DFT results

* amorphous 2:1:2 indium-gallium-zinc oxide, O atom (bonded to 1 In and 3 Zn; 3.28 Å from the defect) at interstitial H (charge -1; as a hydroxyl; nearest metals Zn at 2.4 Å, Ga at 2.5 Å, Ga at 2.6 Å, In at 2.8 Å and Ga at 2.8 Å): r²SCAN (remark: such values missed their lab check; a learned potential made the glass; the structure isn't a minimum in HSE06; it may ionize in a larger cell; metals trap two of the electrons, and in HSE06 such forms are almost never as stable as charge +1; includes a lasting rearrangement of the glass) nuclear quadrupole coupling constant C_Q of ¹⁷O -2.29 MHz, EFG tensor asymmetry 0.38
* amorphous-phase InGaZnO$_{4}$, O atom (bonded to 1 In and 2 Ga; 2.73 Å from the defect) at interstitial H (charge -1; as H on metal; nearest metals Zn at 1.6 Å, Ga at 1.8 Å, Ga at 2.7 Å, In at 3.1 Å and Ga at 3.3 Å): HSE06 on r2SCAN geometries (remark: such values missed their lab check; a learned potential made the glass; usually not the lowest form at this charge) nuclear quadrupole coupling constant C_Q of ¹⁷O 5.12 MHz
* amorphous 1:1:2 indium-gallium-zinc oxide, O atom (bonded to 1 In and 3 Zn at 1.94 to 2.21 Å), no defects, quench #2: r2SCAN with semicore states (remark: such values missed their lab check; a learned potential made the glass; the sign means little, as η is near 1) nuclear quadrupole coupling constant C_Q of ¹⁷O -2.63 MHz
* amorphous In-Ga-Zn oxide (In:Ga:Zn = 10:1:1), O atom (bonded to 2 In and 1 Ga; 3.92 Å from the defect) at an O vacancy (charge +2; the missing O was bonded to 4 In; nearest metals In at 2.2 Å, In at 2.5 Å, In at 2.6 Å, In at 2.6 Å and In at 3.7 Å): r²SCAN (remark: such values missed their lab check; a learned potential made the glass) nuclear quadrupole coupling constant C_Q of ¹⁷O 2.61 MHz, EFG tensor asymmetry 0.40
* amorphous 3:1:1 indium-gallium-zinc oxide, O atom (bonded to 2 In and 1 Ga; 2.62 Å from the defect) at interstitial H (charge -1; as H on metal; nearest metals In at 1.8 Å, In at 2.2 Å, Ga at 2.6 Å, In at 2.8 Å and In at 3.4 Å): HSE06 on r2SCAN geometries (remark: such values missed their lab check; a learned potential made the glass; usually not the lowest form at this charge; includes a lasting rearrangement of the glass) nuclear quadrupole coupling constant C_Q of ¹⁷O 5.76 MHz
* indium gallium oxide (amorphous, 1 In per 2 Ga), O atom (bonded to 2 In and 1 Ga; 3.09 Å from the defect) at an O vacancy (charge 0; the missing O was bonded to 1 In and 2 Ga; nearest metals Ga at 1.6 Å, Ga at 1.8 Å, In at 2.2 Å, Ga at 3.2 Å and Ga at 3.5 Å): HSE06 on r2SCAN geometries (remark: such values missed their lab check; a learned potential made the glass) nuclear quadrupole coupling constant C_Q of ¹⁷O 5.58 MHz
* amorphous 3:2:1 indium-gallium-zinc oxide, O atom (bonded to 2 In and 1 Ga; 2.41 Å from the defect) at an O vacancy (charge +2; the missing O was bonded to 2 In and 1 Ga; nearest metals In at 2.0 Å, In at 2.4 Å, Ga at 2.6 Å, Ga at 3.0 Å and Ga at 3.4 Å): HSE06 on r2SCAN geometries (remark: such values missed their lab check; a learned potential made the glass) nuclear quadrupole coupling constant C_Q of ¹⁷O 5.24 MHz
* amorphous 2:1:1 indium-gallium-zinc oxide, O atom (bonded to 1 In and 3 Zn; 3.90 Å from the defect) at an O vacancy (charge +2; the missing O was bonded to 1 In, 1 Ga and 2 Zn; nearest metals Zn at 1.9 Å, Ga at 2.0 Å, In at 2.0 Å, Zn at 2.7 Å and Zn at 3.7 Å): r²SCAN (remark: such values missed their lab check; a learned potential made the glass; includes a lasting rearrangement of the glass) nuclear quadrupole coupling constant C_Q of ¹⁷O -2.01 MHz, EFG tensor asymmetry 0.75
* amorphous-phase Ga$_{2}$O$_{3}$, O atom (bonded to 3 Ga; 2.94 Å from the defect) at an O vacancy holding two H (charge +2; as one H on metal and a hydroxyl; the missing O was bonded to 3 Ga; nearest metals Ga at 1.8 Å, Ga at 1.9 Å, Ga at 2.2 Å, Ga at 2.8 Å and Ga at 2.9 Å): HSE06 on r2SCAN geometries (remark: such values missed their lab check; a learned potential made the glass) nuclear quadrupole coupling constant C_Q of ¹⁷O 6.38 MHz
* indium zinc oxide (amorphous, 5 In per 1 Zn), O atom (bonded to 3 In; 1.53 Å from the defect) at interstitial H (charge -1; as a hydroxyl; nearest metals In at 2.5 Å, In at 2.6 Å, In at 2.6 Å, In at 2.7 Å and In at 3.0 Å): r²SCAN (remark: such values missed their lab check; a learned potential made the glass; it may ionize in a larger cell; metals trap two of the electrons, and in HSE06 such forms are almost never as stable as charge +1; includes a lasting rearrangement of the glass) nuclear quadrupole coupling constant C_Q of ¹⁷O 3.11 MHz, EFG tensor asymmetry 0.15
* amorphous In-Ga-Zn oxide (In:Ga:Zn = 4:1:1), O atom (bonded to 2 In and 2 Zn at 1.93 to 2.29 Å), defect-free, quenched sample 1: r²SCAN (remark: such values missed their lab check; a learned potential made the glass) nuclear quadrupole coupling constant C_Q of ¹⁷O -2.11 MHz, EFG tensor asymmetry 0.20
* amorphous In-Ga-Zn oxide (In:Ga:Zn = 5:1:6), O atom (bonded to 1 In and 3 Zn; 3.38 Å from the defect) at an O vacancy (charge +2; the missing O was bonded to 1 In, 1 Ga and 2 Zn; nearest metals In at 2.2 Å, Zn at 2.6 Å, Zn at 2.8 Å, Ga at 2.9 Å and Zn at 3.0 Å): HSE06 on r2SCAN geometries (remark: such values missed their lab check; a learned potential made the glass; the structure isn't a minimum in HSE06) nuclear quadrupole coupling constant C_Q of ¹⁷O 1.76 MHz